First-principles data

HfSiO₄ (I4₁/amd), silicon-site phosphorus adjacent to the silicon vacancy, charge -3, atom: P with 4 O at 1.53 to 1.54 Å, part of the defect; HSE06 ΔSCF on r²SCAN geometries (remark: such values missed their lab check, which had only other elements); P 2p core-level shift with respect to P_Si in the +1 charge state: -1.02 eV
otherwise bare amorphous Al₂O₃ slab carrying 14.4 adsorbed HCl per nm², 1.11 nm² cell; r²SCAN+rVV10 (remark: a rebuilt layer, which a real surface needn't reach; one patch of a glass that a learned potential made); change in vacuum level on surface modification, aligned to the potential in the slab interior: 1.70 eV
Ga(acac)3 crystal, molecular crystal, space group P21/c, 4 formula units per primitive cell, hypothetical packing copied from the Al analogue; r²SCAN-D4//rev-vdW-DF2 (remark: the same calculation in rev-vdW-DF2 missed its lab check on differences between like compounds; melting and decomposition are ignored; this method overstates metal-organics' vapor pressures, on average over tenfold; a very soft mode may overstate the entropy and pressure); log10 of the 25 °C saturation vapor pressure in Pa: -2.4; log10 of the 75 °C saturation vapor pressure in Pa: 0.9
hydroxylated m-ZrO₂(-111) with 4.5 bridging OH/nm², band of the bend of OH bonded to Hf and Zr (mixed with the bend of OH bonded to Hf and two Zr; the highest in wavenumber of 3 such; one mode per cell) at the reacting site after the step O-HfCl3* + H2O → O-HfCl2(OH)* + HCl (earlier: HfCl4 binds at O-H and loses Cl as HCl), 1.3 nm² cell; DFT-PBEsol (remark: not checked against measurements; the product may have lower forms); infrared intensity I⊥ (per cell, field perpendicular to the surface plane): 0.4 km/mol
N(CH₃)₂ on Al-terminated Al₃Ta(110) with 17.2 preadsorbed Al atoms per nm², 1.4 nm² cell; rev-vdW-DF2; shortest N–Al bond length between adsorbate and surface: 2.00 Å; adsorbate C–H bond length: 1.10 Å; adsorbate C–N bond length: 1.49 Å
cubic ZnS, vacancy-assisted diffusion of substitutional gallium on zinc sites, path: the lowest for long-range travel, charge -1; DFT-PBEsol (remark: not checked against measurements); lowest principal value of the elastic dipole difference, saddle point minus orientation-averaged ground state (positive = expansive): -5.5 eV; intermediate principal component of the activation elastic dipole, saddle point minus orientation-averaged ground state (positive if it expands the crystal): -2.5 eV; maximum eigenvalue of the elastic dipole difference P_saddle − ⟨Pgs⟩, with ⟨ ⟩ the average over orientations (positive = expansive): 2.5 eV
uncoated RuO₂(110) substrate, ordered monolayer of the carboxylic acid C13H26O2 (R-COOH → RCOO* + H*, R = dodecyl, H* on a surface anion), 3.4 molecules per nm², 2 per cell; BEEF-vdW on rev-vdW-DF2 geometries (remark: not checked against measurements; r2SCAN+rVV10's magnetism here may be an artefact; without spin, though the layer may be magnetic); energy change per molecule on reaction of the gas with the uncoated surface (negative if energy is released): -2.71 eV
O vacancy near an interface of the HfO₂/SiO₂/Si(110) stack, 0.5 Å into the amorphous SiO2 from interface 1, the upper (110) face of Si against SiO2, total charge 0, reaction: Si-Si + H2O → Si-OH + H-Si; HISS (remark: one path at one site in one model; more than one step, with one saddle converged; not checked against measurements); relative energy of the transition state (zero: separated neutral site and H₂O gas molecule): 3.39 eV